First-principles data

Crystal  System  Functional  Remark  Result
wurtzite AlN  S atom occupying a N lattice site paired with a Si atom occupying an Al lattice site (S_N–Si_Al), charge 0, atom: Al with 3 N at 1.85 to 1.86 Å and 1 S at 2.24 Å, 2.2 Å from the defect  r²SCAN ΔSCF  such values missed their lab check, which had only other elements  Al 2p core-electron binding energy shift (ΔCEBE) relative to the pristine lattice 0.20 eV; initial-state term of ΔE_B(Al 2p) (defective minus perfect crystal) 0.30 eV; ΔE_B(Al 2p) due to final-state effects (vs. the pristine host) -0.10 eV
amorphous Al2O3 on amorphous InGa3Zn2O8  Al atom (bonded to 4 O at 1.76 to 1.88 Å and 1 N at 1.98 Å; bonded to the added N; 3.2 Å into the amorphous Al2O3 from the interface) at an O vacancy with added N (charge +5; 5.0 Å into the amorphous Al2O3 from the interface) in a stack  r²SCAN ΔSCF on HSE06 geometries  atoms' shifts narrowly missed their lab check; one small model of the interface; includes a wider rearrangement of the stack; atoms move off their sites; the frozen core made Al's shifts 12% off in test molecules  Al 2p chemical shift from the average binding energy in the bulk-like region of the amorphous Al2O3 in the absence of the defect 1.38 eV